Computed values

[r²SCAN+D4] ordered GaBr₁.₅Cl₀.₅ (Cm): calculated band gap = 3.02 eV
[DD-RSH-CAM with spin-orbit coupling] AlNaTe₂ (Pna2₁): calculated band gap = 3.24 eV
[DD-r²SCANH with spin-orbit coupling] Ti₂ZnCaO₆ (R3): calculated band gap = 5.05 eV
[HSE06] BePdS2 (P-4m2): calculated band gap = 1.92 eV
[HSE06] Sc₂SrBa₂O₆ (I4/mmm): calculated band gap = 4.03 eV
[r2SCAN] Be₂LiBS₄ (I4̄2m): calculated band gap = 3.23 eV
[r²SCAN+rVV10] TlAuSe₂O₈ (C2/m): calculated band gap = 1.34 eV
[r2SCAN] Co₂MgB₂ (Fddd): calculated band gap = 0.00 eV